{"compound": "PbSnSi₂Te₆", "space_group": "P312", "method": "LDA", "remark": "doubtful: the cell and its end members may not have kept one structure", "energy of mixing from SnSiTe3 and PbSiTe3 in the P-31m structure [meV/atom]": -5.088}